DFT results

Q: What does r2SCAN meta-GGA give for Mn6AlIn (Pm-3, No. 200)?
A: The net magnetic moment μ is 2.06 Bohr magnetons per atom.

Task: estimate the GGA-PBEsol result for TiCu3O4 (P2/m, No. 10) (at 4.5 GPa).
Answer: net magnetic moment μ 0.12 Bohr magnetons per atom

Q: What does PBE+U give for NaMnF3 (Pm-3m, No. 221)?
A: The net magnetic moment μ is 0.00 Bohr magnetons per atom.

Task: estimate the GGA-PBEsol result for LaBiFe2O6 (R32, No. 155).
Answer: net magnetic moment μ 0.58 Bohr magnetons per atom